According to r²SCAN+rVV10, Bi2HfO6Pd (No. 1) has a V/N of 14.7 Å^3/atom.